Calculated properties

We ran harmonic transition-state theory on r2SCAN+rVV10//rev-vdW-DF2 on the reaction Ru(CO)4* → Ru(CO)3* + CO* on Ru(0001) precovered with 3.9 CO per nm² (1.02 nm² cell) (remark: the same calculation in rev-vdW-DF2 missed its lab check on clean surfaces' barriers; the barrier may be far too high, as the top wasn't joined to the reactant; no saddle, as the path falls straight to the products; may be too fast, as any rise to the separated fragments isn't counted) and found that its log10 of the reactive sticking coefficient at 300 °C, neglecting site blocking by the layer is 0.0.
We ran r2SCAN+rVV10 on a (001)-oriented ferroelectric Hf0.5Zr0.5O2 film (Pca2_1) sandwiched between short-circuited ZrN(001) electrodes (8 cation planes thick, ordered alloy, rock-salt ZrN strained to fit the film, abrupt single-domain model, polarization counted from cubic fluorite, polarized from bottom to top, with one O moved from the film's outermost layer into the electrode at the top interface, one per 53 Å², neutral cell, planes counted from the interface that the polarization points away from) (remark: not checked against measurements) and found that its layer-projected DOS at the Fermi energy, cation layer 7 is 0.023 per eV per cation and its layer-projected DOS at the Fermi energy, cation layer 8 is 0.15 per eV per cation.
When an O atom (bonded to 1 In and 2 Ga at 1.83 to 2.11 Å) in amorphous In-Ga-Zn oxide (In:Ga:Zn = 3:1:1) (defect-free, quenched sample 5) is calculated with r2SCAN with semicore states (remark: such values missed their lab check; a learned potential made the glass), the ¹⁷O quadrupolar coupling constant C_Q is 4.77 MHz.
We ran RPBE on rescaled rev-vdW-DF2 geometries on a layer of atomic F on the Ni/Si-terminated NiSi(010) surface (axes b < a < c, 5.2 F atoms/nm²) (remark: the same calculation in rev-vdW-DF2 missed its lab check on pure metals) and found that its E_ads per F atom vs. gas-phase HF − ½ H2, negative when exothermic is -1.39 eV.
We ran RPBE on r2SCAN geometries on indium diffusing by the vacancy mechanism in molybdenum carbide (MoC) (P-6m2, #187) (on Mo's site, paired with a vacancy of Mo) (remark: not checked against measurements; activation energies built on it missed their lab check) and found that its in-plane migration barrier, (001) plane is 3.64 eV, its Em (3D), upper bound is 3.65 eV and its highest saddle-point energy for solute jumps, relative to the most stable solute–vacancy pair is 1.85 eV.
When F on O's site next to W on Hf's site in HfZrO4 (Pc) (polar orthorhombic phase, Hf and Zr in alternate (001) planes, charge 0, spin 3/2, on the O site with 2 Hf and 1 Zr at a mean 2.11 Å, about C1 symmetry, nucleus: Zr with 7 O at 2.04 to 2.29 Å, 3.42 Å from the atom with the most spin) is calculated with PBEsol on HSE06 geometries (remark: not checked against measurements), the CQ(⁹¹Zr) is 17.9 MHz.
When fluorine-doped GeO2 in the rutile (P42/mnm) structure (F on 1.04% of O sites, 7.5×10²⁰ F atoms per cm³) (periodic array of neutral dopants, at the undoped r2SCAN lattice, no spin-orbit coupling) is calculated with TASK on r2SCAN geometries (remark: not checked against measurements), the number of free electrons donated by each dopant atom is 1.
We ran HISS on interstitial H near the interface of SiO2 on relaxed Si0.5Ge0.5(001) (8.6 Å into the Si0.5Ge0.5 from interface 1, bonded to 2 Si at charge +1, bonded to 1 Si at charge -1, Fermi level at the VBM of Si0.5Ge0.5, against H2 molecules) (remark: one site in one model; not checked against measurements) and found that its formation energy for a defect charge of +1 is 0.97 eV, its formation energy for a defect charge of 0 is 1.83 eV and its formation energy for a defect charge of -1 is 2.18 eV.
When the band of the bend of SiH bonded to Ge and two Si (2 modes per cell) beside the reacting site before the step B2H6(g) → BH3* + BH3(g) (at two bonded surface atoms (bare Ge and bare Ge)) on otherwise H-covered Si(110) (1.3 nm² cell) is calculated with r2SCAN+rVV10, the harmonic wave number of the lowest-energy mode in the band is 609 cm⁻¹ and the harmonic wave number of the uppermost mode in the band is 639 cm⁻¹.
We ran PBEsol ΔSCF on r2SCAN+rVV10 geometries on a surface Zn atom (bonded to 3 O, and to O of the adsorbate; 1.3 Å below the adsorbate-free surface's top heavy atom) beside the adsorbed product of the step O-H* + Sn(OMe)4 → O-Sn(OMe)3* + MeOH on hydroxylated wurtzite ZnO(0001), with 5.6 bridging OH per nm² (coverage 0.92 per nm²) (remark: its lab check passed, but had no case like this; the slab has an unscreened polarization field; the slab's own field lowers the top's lines by roughly 0.2 eV against the substrate's; its calibration, in a metal, may not carry over; the product may have lower forms) and found that its Zn 2p3/2 core ionization energy (relative to the vacuum level of the surface with no adsorbate, calibrated using one experimental peak) is 1024.30 eV.
When a V_As defect in the vicinity of the interface between Al2O3 and the In-terminated (001) surface of InAs (5.1 Å into the InAs from interface 1, the upper cation-terminated (001) face of InAs against Al2O3, at a site bonded to 4 In) is calculated with r2SCAN (remark: one site in one model; one charge is only metastable; the defect moves or rebonds away from this site; the same calculation in HSE06 missed its lab check), the -1/-3 CTL relative to the InAs VBM is 0.85 eV and the -2/-3 CTL relative to the InAs VBM is 0.84 eV.
When N on O's site next to N on O's site in anatase TiO2 (I41/amd) (charge +1, spin 1/2, about Cs symmetry, nucleus: Ti with 4 O at 1.88 to 1.93 Å and 2 N at 1.93 to 2.09 Å, 2.09 Å from the atom with the most spin) is calculated with HSE06 (remark: hardly checked against measurements for such a metal; this charge is never the stable one; the orbital term is left out, and may be large), the ⁴⁷Ti anisotropic hyperfine coupling b (A∥ = a + 2b) is 0.85 MHz.
We ran HSE06 on an iron atom occupying a germanium lattice site (Fe_Ge) in rutile GeO2 (P4_2/mnm, #136) (charge +1, spin 3/2, about D2h symmetry, nucleus: O with 3 Ge at 1.87 to 1.94 Å, 4.3 Å from the atom with the most spin, mean of 2 alike) and found that its principal component of A(¹⁷O) with the smallest absolute value is -0.91 MHz, its ¹⁷O A-tensor eigenvalue of intermediate magnitude is -0.96 MHz, its principal component of A(¹⁷O) with the largest absolute value is 1.46 MHz and its core-polarization contribution to the ¹⁷O isotropic hyperfine coupling constant is -0.74 MHz.
When an O atom (bonded to 1 In and 2 Ga; 2.92 Å from the defect) at interstitial H (charge -1; as a hydroxyl; nearest metals Ga at 2.3 Å, Zn at 2.6 Å, In at 2.7 Å, Ga at 2.7 Å and Ga at 3.0 Å) in amorphous multicomponent oxide with In, Ga and Zn cations in a mole ratio of 3:2:1 is calculated with r2SCAN (remark: not checked against measurements; a learned potential made the glass; it may ionize in a larger cell; metals trap two of the electrons, and in HSE06 such forms are almost never as stable as charge +1; without the cell's charged background, about 0.2 eV higher per unit of positive charge; with the core hole its sign may differ), the initial-state O 1s core-level binding energy shift relative to the O average in the defect-free film is 0.30 eV and the initial-state O 1s core-level binding energy shift relative to the same atom in the defect-free structure is 0.01 eV.
When a silicon atom occupying an aluminum lattice site adjacent to a nitrogen monovacancy (Si_Al–V_N) in wurtzite AlN (P6_3mc, #186) (net spin 0 μB at charge -2 and 1 μB at charge -3) is calculated with DD-r2SCAN + one-dimensional multiphonon theory with HSE06 coupling (remark: one charge is never the lowest (negative U); one vibration describes it poorly; such values missed their lab check badly, and real capture can be far faster), the electron capture cross section by direct multiphonon emission at 300 K for the defect in charge state -2 is 1.3e-19 cm².
When the etch step *InCl + HCl(g) → *InCl-Cl + H (on 1 As), where Cl is shared with In (HCl splitting its H-Cl bond; once the site has reacted with 1 HCl) on bare (110)-oriented InAs substrate (1.57 nm² cell) is calculated with rev-vdW-DF2//r2SCAN+rVV10 (remark: not checked against measurements; a barrierless path may exist; the molecule first splits at other atoms), the Ea from an intermediate is 0.60 eV, the energy of the transition state with respect to the infinitely separated reactants is -0.34 eV and the reverse energy barrier ΔE‡ relative to an intermediate is 0.46 eV.